Computed values

monoclinic CdSbS2Br [#12], Si_{Sb} defect, 25% Si by HSE06@PBE => computed gap between filled and empty levels 0.988 eV, net spin moment of the cell 1 μB, largest spin moment on one atom 0.239 μB
BiTe [P-3m1], Sn substituting for Bi (site 1 of 3), 1 in 18 by revPBE+D3(BJ) => computed gap between filled and empty levels 0.000 eV